Task: estimate the r2SCAN+rVV10 result for monoclinic P<sub>8</sub>Cl in C2/m, no. 12.
Answer: atomic volume 21 A^3/atom

Task: estimate the DFT-r2SCAN result for hexagonal NbTiC<sub>2</sub> in P6<sub>3</sub>/mmc, no. 194.
Answer: atomic volume 11 A^3/atom